{"compound": "amorphous indium-gallium oxide (1:2 In:Ga)", "system": "H atom (of a hydroxyl; nearest O at 0.973 and 1.96 Å; its O has Ga at 1.90 Å (which has 3 O), Ga at 1.94 Å (5 O)) at interstitial H (charge -1; as a hydroxyl; nearest metals Ga at 2.5 Å, Ga at 2.6 Å, In at 2.8 Å, In at 3.0 Å and In at 3.1 Å)", "method": "LAK on r2SCAN geometries", "remark": "such values missed their lab check, which had only other elements; a learned potential made the glass; metals trap two of the electrons, and in HSE06 such forms are almost never as stable as charge +1; includes a lasting rearrangement of the glass", "quadrupole coupling C_Q of ²H [MHz]": 0.263, "field-gradient asymmetry η": 0.10}
{"compound": "amorphous indium-zinc oxide (2:1 In:Zn)", "system": "H atom (neighbours Zn at 1.74 Å (which has 3 O), In at 2.04 Å (4 O); nearest O at 2.87 and 2.98 Å; H at 2.18 Å) at an O vacancy holding two H (charge +2; as one H on metal and a hydroxyl; the missing O was bonded to 1 In and 2 Zn; nearest metals Zn at 1.7 Å, In at 2.1 Å, Zn at 2.5 Å, In at 3.4 Å and In at 3.5 Å)", "method": "r2SCAN", "remark": "such values missed their lab check, which had only other elements; a learned potential made the glass", "quadrupole coupling C_Q of ²H [MHz]": 0.056, "field-gradient asymmetry η": 0.06}
{"compound": "amorphous indium-zinc oxide (1:2 In:Zn)", "system": "H atom (of a hydroxyl; nearest O at 0.970 and 2.08 Å; its O has In at 2.17 Å (which has 6 O), In at 2.18 Å (6 O), Zn at 2.19 Å (4 O)) at an O vacancy holding two H (charge +2; as one H on metal and a hydroxyl; the missing O was bonded to 1 In and 3 Zn; nearest metals Zn at 1.7 Å, In at 1.9 Å, Zn at 2.2 Å, Zn at 2.7 Å and In at 3.3 Å)", "method": "r2SCAN", "remark": "such values missed their lab check, which had only other elements; a learned potential made the glass", "quadrupole coupling C_Q of ²H [MHz]": 0.286, "field-gradient asymmetry η": 0.04}
{"compound": "amorphous indium-zinc oxide (5:1 In:Zn)", "system": "H atom (of a hydroxyl; nearest O at 1.000 and 1.56 Å; its O has In at 2.14 Å (which has 5 O), In at 2.15 Å (6 O)) at interstitial H (charge -1; as a hydroxyl; nearest metals In at 2.6 Å, In at 2.7 Å, In at 2.7 Å, In at 3.0 Å and In at 3.1 Å)", "method": "HSE06 on r2SCAN geometries", "remark": "such values missed their lab check, which had only other elements; a learned potential made the glass; it may ionize in a larger cell; metals trap two of the electrons, and in HSE06 such forms are almost never as stable as charge +1; includes a lasting rearrangement of the glass", "quadrupole coupling C_Q of ²H [MHz]": 0.188, "field-gradient asymmetry η": 0.08}
{"compound": "amorphous indium-gallium oxide (3:1 In:Ga)", "system": "H atom (of a hydroxyl; nearest O at 0.988 and 1.94 Å; its O has Ga at 1.97 Å (which has 5 O), In at 2.13 Å (4 O), In at 2.60 Å (6 O)) at interstitial H (charge +1; as a hydroxyl; nearest metals Ga at 2.5 Å, In at 2.6 Å, In at 2.9 Å, In at 3.0 Å and In at 3.1 Å)", "method": "HSE06 on r2SCAN geometries", "remark": "such values missed their lab check, which had only other elements; a learned potential made the glass", "quadrupole coupling C_Q of ²H [MHz]": 0.229, "field-gradient asymmetry η": 0.06}
{"compound": "amorphous In-Zn oxide (In:Zn = 1:3)", "system": "H atom (of a hydroxyl; nearest O at 1.000 and 1.59 Å; its O has Zn at 1.97 Å (which has 5 O), Zn at 2.00 Å (4 O), Zn at 2.02 Å (4 O)) at interstitial H (charge -1; as a hydroxyl; nearest metals Zn at 2.2 Å, Zn at 2.4 Å, Zn at 2.5 Å, Zn at 2.5 Å and Zn at 2.6 Å)", "method": "HSE06 on r2SCAN geometries", "remark": "such values missed their lab check, which had only other elements; a learned potential made the glass; it may ionize in a larger cell; metals trap two of the electrons, and in HSE06 such forms are almost never as stable as charge +1", "quadrupole coupling C_Q of ²H [MHz]": 0.184, "field-gradient asymmetry η": 0.06}
{"compound": "amorphous indium-gallium oxide (2:1 In:Ga)", "system": "H atom (of a hydroxyl; nearest O at 0.974 and 2.08 Å; its O has In at 2.17 Å (which has 6 O), In at 2.20 Å (6 O), In at 2.27 Å (6 O)) at an O vacancy holding two H (charge +2; as one H on metal and a hydroxyl; the missing O was bonded to 1 In and 2 Ga; nearest metals Ga at 2.0 Å, Ga at 2.1 Å, In at 2.4 Å, In at 3.0 Å and Ga at 3.7 Å)", "method": "LAK on r2SCAN geometries", "remark": "such values missed their lab check, which had only other elements; a learned potential made the glass", "quadrupole coupling C_Q of ²H [MHz]": 0.271, "field-gradient asymmetry η": 0.01}
{"compound": "amorphous InGaZnO4", "system": "H atom (of a hydroxyl; nearest O at 0.995 and 1.65 Å; its O has In at 2.10 Å (which has 6 O), In at 2.14 Å (5 O)) at interstitial H (charge +1; as a hydroxyl; nearest metals Zn at 2.6 Å, In at 2.6 Å, Ga at 2.6 Å, In at 2.7 Å and Zn at 2.8 Å)", "method": "HSE06 on r2SCAN geometries", "remark": "such values missed their lab check, which had only other elements; a learned potential made the glass; includes a lasting rearrangement of the glass", "quadrupole coupling C_Q of ²H [MHz]": 0.200, "field-gradient asymmetry η": 0.11}
{"compound": "amorphous gallium-zinc oxide (5:1 Ga:Zn)", "system": "H atom (neighbours Ga at 1.63 Å (which has 2 O), Zn at 2.20 Å (4 O); nearest O at 2.55 and 2.65 Å) at an O vacancy with one H 2.9 Å away (charge -1; as H on metal; the missing O was bonded to 3 Ga; the metals nearest to the vacant site are Ga at 1.5 Å, Ga at 1.6 Å, Ga at 2.1 Å, Ga at 3.1 Å and Ga at 3.5 Å)", "method": "HSE06 on r2SCAN geometries", "remark": "such values missed their lab check, which had only other elements; a learned potential made the glass; metals trap two of the electrons", "quadrupole coupling C_Q of ²H [MHz]": 0.062, "field-gradient asymmetry η": 0.06}
{"compound": "amorphous gallium-zinc oxide (1:2 Ga:Zn)", "system": "H atom (neighbours Ga at 1.63 Å (which has 4 O), Zn at 1.76 Å (3 O); nearest O at 2.46 and 2.52 Å) at an O vacancy with one H 3.9 Å away (charge -1; as H on metal; the missing O was bonded to 1 Ga and 3 Zn; the metals nearest to the vacant site are Zn at 1.5 Å, Zn at 1.6 Å, Zn at 1.8 Å, Zn at 2.0 Å and Zn at 3.3 Å)", "method": "HSE06 on r2SCAN geometries", "remark": "such values missed their lab check, which had only other elements; a learned potential made the glass; metals trap two of the electrons, and in HSE06 such forms are almost never as stable as charge +1", "quadrupole coupling C_Q of ²H [MHz]": 0.092, "field-gradient asymmetry η": 0.04}
{"compound": "amorphous indium-zinc oxide (1:1 In:Zn)", "system": "H atom (neighbours Zn at 1.60 Å (which has 3 O), In at 2.02 Å (5 O); nearest O at 2.38 and 2.69 Å) at interstitial H (charge -1; as H on metal; nearest metals Zn at 1.6 Å, In at 2.0 Å, Zn at 2.4 Å, Zn at 2.7 Å and Zn at 3.1 Å)", "method": "r2SCAN", "remark": "such values missed their lab check, which had only other elements; a learned potential made the glass; usually not the lowest form at this charge; includes a lasting rearrangement of the glass", "quadrupole coupling C_Q of ²H [MHz]": 0.058, "field-gradient asymmetry η": 0.26}
{"compound": "amorphous In-Ga-Zn-O (In:Ga:Zn = 3:2:1)", "system": "H atom (of a hydroxyl; nearest O at 1.054 and 1.40 Å; its O has Ga at 1.86 Å (which has 5 O), Ga at 2.02 Å (5 O)) at an O vacancy with two H 2.1 and 4.1 Å away (charge +2; as one H on metal and a hydroxyl; the missing O was bonded to 1 In and 2 Ga; the metals nearest to the vacant site are Ga at 2.4 Å, In at 2.5 Å, Ga at 2.6 Å, In at 3.2 Å and In at 3.3 Å)", "method": "HSE06 on r2SCAN geometries", "remark": "such values missed their lab check, which had only other elements; a learned potential made the glass", "quadrupole coupling C_Q of ²H [MHz]": 0.096, "field-gradient asymmetry η": 0.13}
{"compound": "amorphous In-Ga-Zn-O (In:Ga:Zn = 1:1:2)", "system": "H atom (neighbours Zn at 1.66 Å (which has 3 O), Zn at 1.81 Å (3 O); nearest O at 2.61 and 2.87 Å) at an O vacancy holding one H (charge +1; as H on metal; the missing O was bonded to 1 In and 2 Zn; nearest metals Zn at 1.9 Å, Zn at 1.9 Å, In at 2.8 Å, Ga at 3.2 Å and Ga at 3.4 Å)", "method": "HSE06 on r2SCAN geometries", "remark": "such values missed their lab check, which had only other elements; a learned potential made the glass; the sign means little, as η is near 1", "quadrupole coupling C_Q of ²H [MHz]": 0.039, "field-gradient asymmetry η": 0.91}
{"compound": "amorphous In-Ga oxide (In:Ga = 1:5)", "system": "H atom (of a hydroxyl; nearest O at 0.987 and 1.68 Å; its O has Ga at 1.84 Å (which has 4 O), In at 2.10 Å (6 O)) at interstitial H (charge -1; as a hydroxyl; nearest metals Ga at 2.2 Å, In at 2.6 Å, Ga at 2.8 Å, Ga at 2.8 Å and Ga at 3.1 Å)", "method": "LAK on r2SCAN geometries", "remark": "such values missed their lab check, which had only other elements; a learned potential made the glass; metals trap two of the electrons, and in HSE06 such forms are almost never as stable as charge +1; includes a lasting rearrangement of the glass", "quadrupole coupling C_Q of ²H [MHz]": 0.218, "field-gradient asymmetry η": 0.10}
{"compound": "amorphous In-Ga-Zn oxide (In:Ga:Zn = 2:1:2)", "system": "H atom (neighbours In at 1.83 Å (which has 4 O), In at 2.03 Å (5 O); nearest O at 2.48 and 2.51 Å) at interstitial H (charge -1; as H on metal; nearest metals In at 1.8 Å, In at 2.0 Å, Zn at 2.4 Å, Zn at 2.7 Å and In at 3.2 Å)", "method": "HSE06 on r2SCAN geometries", "remark": "such values missed their lab check, which had only other elements; a learned potential made the glass; usually not the lowest form at this charge", "quadrupole coupling C_Q of ²H [MHz]": 0.042, "field-gradient asymmetry η": 0.71}
{"compound": "amorphous In-Ga-Zn-O (In:Ga:Zn = 2:3:1)", "system": "H atom (of a hydroxyl; nearest O at 0.981 and 1.83 Å; its O has Ga at 1.94 Å (which has 5 O), Zn at 2.04 Å (6 O)) at interstitial H (charge -1; as a hydroxyl; nearest metals Ga at 2.4 Å, Zn at 2.6 Å, In at 2.8 Å, Ga at 3.0 Å and Ga at 3.1 Å)", "method": "LAK on r2SCAN geometries", "remark": "such values missed their lab check, which had only other elements; a learned potential made the glass; metals trap two of the electrons, and in HSE06 such forms are almost never as stable as charge +1; includes a lasting rearrangement of the glass", "quadrupole coupling C_Q of ²H [MHz]": 0.239, "field-gradient asymmetry η": 0.06}
{"compound": "amorphous Ga-Zn oxide (Ga:Zn = 1:1)", "system": "H atom (neighbours Ga at 1.63 Å (which has 5 O), Zn at 2.19 Å (4 O); nearest O at 2.50 and 2.51 Å) at interstitial H (charge -1; as H on metal; nearest metals Ga at 1.6 Å, Zn at 2.2 Å, Ga at 2.5 Å, Zn at 2.9 Å and Zn at 3.0 Å)", "method": "LAK on r2SCAN geometries", "remark": "such values missed their lab check, which had only other elements; a learned potential made the glass; usually not the lowest form at this charge", "quadrupole coupling C_Q of ²H [MHz]": 0.059, "field-gradient asymmetry η": 0.13}
{"compound": "amorphous In-Ga-Zn oxide (In:Ga:Zn = 3:1:2)", "system": "H atom (neighbours In at 1.83 Å (which has 4 O), Zn at 1.99 Å (4 O); nearest O at 2.49 and 2.53 Å) at an O vacancy with one H 2.8 Å away (charge -1; as H on metal; the missing O was bonded to 1 In, 1 Ga and 2 Zn; the metals nearest to the vacant site are Ga at 1.5 Å, In at 1.8 Å, Zn at 2.7 Å, Zn at 2.9 Å and Zn at 3.0 Å)", "method": "LAK on r2SCAN geometries", "remark": "such values missed their lab check, which had only other elements; a learned potential made the glass; it may ionize in a larger cell; metals trap two of the electrons, and in HSE06 such forms are almost never as stable as charge +1", "quadrupole coupling C_Q of ²H [MHz]": 0.042, "field-gradient asymmetry η": 0.51}
{"compound": "amorphous indium-zinc oxide (1:5 In:Zn)", "system": "H atom (of a hydroxyl; nearest O at 0.996 and 1.71 Å; its O has Zn at 1.98 Å (which has 3 O), Zn at 2.01 Å (5 O), Zn at 2.08 Å (4 O)) at interstitial H (charge -1; as a hydroxyl; nearest metals Zn at 2.4 Å, Zn at 2.4 Å, Zn at 2.4 Å, Zn at 2.6 Å and Zn at 2.7 Å)", "method": "HSE06 on r2SCAN geometries", "remark": "such values missed their lab check, which had only other elements; a learned potential made the glass; metals trap two of the electrons, and in HSE06 such forms are almost never as stable as charge +1; includes a lasting rearrangement of the glass", "quadrupole coupling C_Q of ²H [MHz]": 0.198, "field-gradient asymmetry η": 0.02}
{"compound": "amorphous In-Ga-Zn oxide (In:Ga:Zn = 3:1:1)", "system": "H atom (of a hydroxyl; nearest O at 0.982 and 1.91 Å; its O has Ga at 1.93 Å (which has 5 O), Ga at 2.11 Å (6 O), In at 2.62 Å (6 O)) at interstitial H (charge +1; as a hydroxyl; nearest metals Ga at 2.4 Å, In at 2.6 Å, Ga at 2.6 Å, In at 2.9 Å and In at 2.9 Å)", "method": "HSE06 on r2SCAN geometries", "remark": "such values missed their lab check, which had only other elements; a learned potential made the glass", "quadrupole coupling C_Q of ²H [MHz]": 0.244, "field-gradient asymmetry η": 0.04}
{"compound": "amorphous Ga2O3", "system": "H atom (neighbours Ga at 1.59 Å (which has 3 O), Ga at 2.15 Å (4 O); nearest O at 2.50 and 2.64 Å) at an O vacancy holding one H (charge +1; as H on metal; the missing O was bonded to 3 Ga; nearest metals Ga at 2.0 Å, Ga at 2.0 Å, Ga at 2.2 Å, Ga at 3.1 Å and Ga at 3.3 Å)", "method": "LAK on r2SCAN geometries", "remark": "such values missed their lab check, which had only other elements; a learned potential made the glass", "quadrupole coupling C_Q of ²H [MHz]": 0.072, "field-gradient asymmetry η": 0.20}
{"compound": "amorphous gallium-zinc oxide (1:5 Ga:Zn)", "system": "H atom (neighbours Zn at 1.73 Å (which has 3 O), Zn at 1.74 Å (3 O); nearest O at 2.90 and 2.95 Å) at an O vacancy holding two H (charge +2; as one H on metal and a hydroxyl; the missing O was bonded to 4 Zn; nearest metals Zn at 1.9 Å, Zn at 2.0 Å, Zn at 2.4 Å, Zn at 2.7 Å and Zn at 3.5 Å)", "method": "HSE06 on r2SCAN geometries", "remark": "such values missed their lab check, which had only other elements; a learned potential made the glass", "quadrupole coupling C_Q of ²H [MHz]": 0.041, "field-gradient asymmetry η": 0.76}
{"compound": "amorphous In-Ga-Zn oxide (In:Ga:Zn = 1:2:1)", "system": "H atom (of a hydroxyl; nearest O at 1.016 and 1.58 Å; its O has Ga at 1.87 Å (which has 4 O), Ga at 1.89 Å (5 O)) at interstitial H (charge +1; as a hydroxyl; nearest metals Ga at 2.3 Å, Ga at 2.6 Å, In at 2.7 Å, Ga at 2.8 Å and In at 3.0 Å)", "method": "r2SCAN", "remark": "such values missed their lab check, which had only other elements; a learned potential made the glass", "quadrupole coupling C_Q of ²H [MHz]": 0.159, "field-gradient asymmetry η": 0.11}
{"compound": "amorphous indium-gallium oxide (1:1 In:Ga)", "system": "H atom (of a hydroxyl; nearest O at 0.982 and 1.77 Å; its O has Ga at 2.01 Å (which has 5 O), In at 2.13 Å (5 O), In at 2.44 Å (6 O)) at interstitial H (charge -1; as a hydroxyl; nearest metals Ga at 2.3 Å, Ga at 2.5 Å, In at 2.6 Å, Ga at 2.6 Å and In at 2.9 Å)", "method": "HSE06 on r2SCAN geometries", "remark": "such values missed their lab check, which had only other elements; a learned potential made the glass; metals trap two of the electrons, and in HSE06 such forms are almost never as stable as charge +1; includes a lasting rearrangement of the glass", "quadrupole coupling C_Q of ²H [MHz]": 0.231, "field-gradient asymmetry η": 0.06}
{"compound": "amorphous In-Ga-Zn-O (In:Ga:Zn = 1:3:6)", "system": "H atom (neighbours Zn at 1.64 Å (which has 3 O), Zn at 1.70 Å (3 O); nearest O at 2.42 and 2.64 Å) at interstitial H (charge -1; as H on metal; nearest metals Zn at 1.6 Å, Zn at 1.7 Å, Zn at 2.9 Å, Zn at 3.1 Å and Zn at 3.2 Å)", "method": "LAK on r2SCAN geometries", "remark": "such values missed their lab check, which had only other elements; a learned potential made the glass; usually not the lowest form at this charge; includes a lasting rearrangement of the glass; the sign means little, as η is near 1", "quadrupole coupling C_Q of ²H [MHz]": 0.047, "field-gradient asymmetry η": 0.95}
{"compound": "amorphous In-Ga-Zn-O (In:Ga:Zn = 2:1:3)", "system": "H atom (neighbours Ga at 1.55 Å (which has 3 O), Zn at 1.97 Å (4 O); nearest O at 2.46 and 2.68 Å) at an O vacancy with one H 2.2 Å away (charge -1; as H on metal; the missing O was bonded to 1 Ga and 2 Zn; the metals nearest to the vacant site are In at 1.6 Å, In at 1.8 Å, Ga at 2.5 Å, Zn at 2.6 Å and Zn at 3.2 Å)", "method": "r2SCAN", "remark": "such values missed their lab check, which had only other elements; a learned potential made the glass; the structure isn't a minimum in HSE06; metals trap two of the electrons, and in HSE06 such forms are almost never as stable as charge +1; includes a lasting rearrangement of the glass", "quadrupole coupling C_Q of ²H [MHz]": 0.090, "field-gradient asymmetry η": 0.10}
{"compound": "amorphous In-Ga-Zn-O (In:Ga:Zn = 4:1:1)", "system": "H atom (of a hydroxyl; nearest O at 0.986 and 1.74 Å; its O has Ga at 2.12 Å (which has 5 O), In at 2.19 Å (6 O), In at 2.29 Å (6 O)) at interstitial H (charge +1; as a hydroxyl; nearest metals Ga at 2.7 Å, Ga at 2.7 Å, In at 2.8 Å, In at 2.8 Å and In at 3.0 Å)", "method": "r2SCAN", "remark": "such values missed their lab check, which had only other elements; a learned potential made the glass", "quadrupole coupling C_Q of ²H [MHz]": 0.229, "field-gradient asymmetry η": 0.03}
{"compound": "amorphous In-Ga-Zn oxide (In:Ga:Zn = 1:4:1)", "system": "H atom (of a hydroxyl; nearest O at 0.968 and 2.37 Å; its O has Zn at 1.92 Å (which has 3 O), Zn at 2.06 Å (4 O), Ga at 2.22 Å (6 O)) at an O vacancy holding two H (charge +2; as one H on metal and a hydroxyl; the missing O was bonded to 1 In, 1 Ga and 2 Zn; nearest metals Zn at 1.9 Å, Zn at 2.0 Å, Ga at 2.2 Å, In at 2.4 Å and Ga at 3.5 Å)", "method": "LAK on r2SCAN geometries", "remark": "such values missed their lab check, which had only other elements; a learned potential made the glass; the structure isn't a minimum in HSE06", "quadrupole coupling C_Q of ²H [MHz]": 0.289, "field-gradient asymmetry η": 0.03}
{"compound": "amorphous In-Ga-Zn-O (In:Ga:Zn = 4:2:3)", "system": "H atom (of a hydroxyl; nearest O at 0.973 and 2.35 Å; its O has Zn at 1.99 Å (which has 4 O), In at 2.24 Å (4 O), In at 2.44 Å (6 O)) at interstitial H (charge -1; as a hydroxyl; nearest metals Zn at 2.4 Å, In at 2.7 Å, In at 2.8 Å, In at 2.8 Å and Ga at 3.4 Å)", "method": "LAK on r2SCAN geometries", "remark": "such values missed their lab check, which had only other elements; a learned potential made the glass; it may ionize in a larger cell; metals trap two of the electrons, and in HSE06 such forms are almost never as stable as charge +1; includes a lasting rearrangement of the glass", "quadrupole coupling C_Q of ²H [MHz]": 0.280, "field-gradient asymmetry η": 0.03}
{"compound": "amorphous In-Ga-Zn oxide (In:Ga:Zn = 1:1:4)", "system": "H atom (of a hydroxyl; nearest O at 0.968 and 2.73 Å; its O has Zn at 2.05 Å (which has 4 O), Zn at 2.08 Å (4 O), In at 2.48 Å (5 O)) at an O vacancy holding two H (charge +2; as one H on metal and a hydroxyl; the missing O was bonded to 1 In, 1 Ga and 2 Zn; nearest metals Ga at 1.9 Å, Zn at 2.0 Å, In at 2.6 Å, Ga at 3.3 Å and Zn at 3.5 Å)", "method": "HSE06 on r2SCAN geometries", "remark": "such values missed their lab check, which had only other elements; a learned potential made the glass; the structure isn't a minimum in HSE06", "quadrupole coupling C_Q of ²H [MHz]": 0.302, "field-gradient asymmetry η": 0.04}
{"compound": "amorphous In-Ga-Zn oxide (In:Ga:Zn = 10:1:1)", "system": "H atom (of a hydroxyl; nearest O at 0.966 and 2.52 Å; its O has In at 2.14 Å (which has 5 O), In at 2.17 Å (6 O)) at interstitial H (charge +1; as a hydroxyl; nearest metals In at 2.8 Å, Zn at 2.8 Å, In at 2.9 Å, Ga at 3.4 Å and In at 3.7 Å)", "method": "r2SCAN", "remark": "such values missed their lab check, which had only other elements; a learned potential made the glass; includes a lasting rearrangement of the glass", "quadrupole coupling C_Q of ²H [MHz]": 0.300, "field-gradient asymmetry η": 0.07}